Simulation summary

a-In-Zn-O (cation ratio In:Zn = 1:5), Zn atom (bonded to 4 O; 3.76 Å from the defect) at an O vacancy (charge +2; the missing O was bonded to 4 Zn; nearest metals Zn at 2.0 Å, Zn at 2.1 Å, Zn at 2.3 Å, Zn at 2.5 Å and Zn at 3.3 Å); HSE06 on r2SCAN geometries (remark: such values missed their lab check; a learned potential made the glass; includes a lasting rearrangement of the glass); quadrupole coupling C_Q of ⁶⁷Zn 17.5 MHz
a-In-Zn-O (cation ratio In:Zn = 1:3), Zn atom (neighbours O at 1.92, 1.94 and 2.01 Å; H at 1.70 Å; nearest metal Zn at 2.70 Å; 1.7 Å from the defect) at an O vacancy holding one H (charge +1; as H on metal; the missing O was bonded to 2 In and 2 Zn; nearest metals Zn at 1.9 Å, Zn at 2.2 Å, In at 2.4 Å, In at 2.4 Å and Zn at 3.1 Å); LAK on r2SCAN geometries (remark: such values missed their lab check; a learned potential made the glass); quadrupole coupling C_Q of ⁶⁷Zn -11.3 MHz; field-gradient asymmetry η 0.52
InGaZnO4 quenched into the amorphous state at 3 K ps⁻¹, Zn atom (bonded to 4 O at 1.91 to 2.00 Å), defect-free, quenched sample 6; HSE06 on r2SCAN geometries (remark: such values missed their lab check; a learned potential made the glass); quadrupole coupling C_Q of ⁶⁷Zn -17.4 MHz
a-In-Zn-O (cation ratio In:Zn = 2:1), Zn atom (bonded to 4 O; 3.34 Å from the defect) at an O vacancy holding two H (charge 0; as two H on metals; the missing O was bonded to 4 In; nearest metals In at 2.1 Å, In at 2.3 Å, In at 2.4 Å, In at 2.8 Å and Zn at 3.7 Å); r2SCAN (remark: such values missed their lab check; a learned potential made the glass); quadrupole coupling C_Q of ⁶⁷Zn -22.4 MHz; field-gradient asymmetry η 0.14
amorphous multicomponent oxide with In, Ga and Zn cations in a mole ratio of 2:1:3, Zn atom (bonded to 4 O; to 5 O without the defect; 2.37 Å from the defect) at an O vacancy (charge 0; the missing O was bonded to 2 In and 1 Zn; nearest metals In at 1.7 Å, In at 2.2 Å, Zn at 2.4 Å, In at 3.0 Å and In at 3.1 Å); HSE06 on r2SCAN geometries (remark: such values missed their lab check; a learned potential made the glass; the sign means little, as η is near 1); quadrupole coupling C_Q of ⁶⁷Zn 37.6 MHz
amorphous multicomponent oxide with In, Ga and Zn cations in a mole ratio of 1:1:4, Zn atom (bonded to 4 O; 3.69 Å from the defect) at an O vacancy with one H 2.9 Å away (charge -1; as H on metal; the missing O was bonded to 4 Zn; the metals nearest to the vacant site are Zn at 1.1 Å, Zn at 1.6 Å, Zn at 2.2 Å, Zn at 3.2 Å and Zn at 3.3 Å); LAK on r2SCAN geometries (remark: such values missed their lab check; a learned potential made the glass; metals trap two of the electrons, and in HSE06 such forms are almost never as stable as charge +1; includes a lasting rearrangement of the glass); quadrupole coupling C_Q of ⁶⁷Zn -23.1 MHz
a-Ga-Zn-O (cation ratio Ga:Zn = 1:2), Zn atom (bonded to 4 O at 1.93 to 2.09 Å), defect-free, quenched sample 6; HSE06 on r2SCAN geometries (remark: such values missed their lab check; a learned potential made the glass; the sign means little, as η is near 1); quadrupole coupling C_Q of ⁶⁷Zn 16.2 MHz
a-Ga-Zn-O (cation ratio Ga:Zn = 1:1), Zn atom (bonded to 5 O; 2.65 Å from the defect) at interstitial H (charge +1; as a hydroxyl; nearest metals Zn at 2.3 Å, Ga at 2.6 Å, Ga at 2.6 Å, Zn at 2.6 Å and Zn at 2.7 Å); r2SCAN (remark: such values missed their lab check; a learned potential made the glass); quadrupole coupling C_Q of ⁶⁷Zn 13.1 MHz; field-gradient asymmetry η 0.81
a-Ga-Zn-O (cation ratio Ga:Zn = 1:5), Zn atom (bonded to 4 O; 2.98 Å from the defect) at an O vacancy holding two H (charge +2; as one H on metal and a hydroxyl; the missing O was bonded to 2 Ga and 1 Zn; nearest metals Ga at 1.7 Å, Zn at 2.0 Å, Ga at 2.9 Å, Zn at 3.0 Å and Ga at 3.3 Å); HSE06 on r2SCAN geometries (remark: such values missed their lab check; a learned potential made the glass); quadrupole coupling C_Q of ⁶⁷Zn 47.0 MHz
a-In-Zn-O (cation ratio In:Zn = 1:2), Zn atom (bonded to 5 O; 3.14 Å from the defect) at an O vacancy (charge 0; the missing O was bonded to 2 In and 2 Zn; nearest metals Zn at 1.5 Å, Zn at 1.6 Å, In at 2.3 Å, In at 2.6 Å and Zn at 2.9 Å); LAK on r2SCAN geometries (remark: such values missed their lab check; a learned potential made the glass); quadrupole coupling C_Q of ⁶⁷Zn 14.3 MHz
amorphous multicomponent oxide with In, Ga and Zn cations in a mole ratio of 5:1:6, Zn atom (bonded to 5 O at 1.99 to 2.27 Å) (the higher in coupling of 2 such), defect-free, quenched sample 6; HSE06 on r2SCAN geometries (remark: such values missed their lab check; a learned potential made the glass); quadrupole coupling C_Q of ⁶⁷Zn 14.3 MHz
amorphous multicomponent oxide with In, Ga and Zn cations in a mole ratio of 2:1:2, Zn atom (bonded to 4 O; 2.55 Å from the defect) at interstitial H (charge +1; as a hydroxyl; nearest metals Zn at 2.5 Å, Ga at 2.5 Å, Zn at 2.5 Å, In at 2.7 Å and In at 2.7 Å); LAK on r2SCAN geometries (remark: such values missed their lab check; a learned potential made the glass; includes a lasting rearrangement of the glass); quadrupole coupling C_Q of ⁶⁷Zn -24.0 MHz